Computed values

At the HSE06 hybrid DFT level, a Br dopant on an As site in Al<sub>4</sub>AsSb<sub>3</sub> (space group P-43m, cubic) (atomically ordered alloy) (remark: this charge state isn't settled) shows a nearest-neighbour Br–Al distance, charge state +2 of 2.84 Å, an off-center displacement of Br (charge state +2) of 0.03 Å, a nearest-neighbour Br–Al distance, charge state 0 of 2.54 Å and an off-center displacement of Br (charge state 0) of 1.09 Å.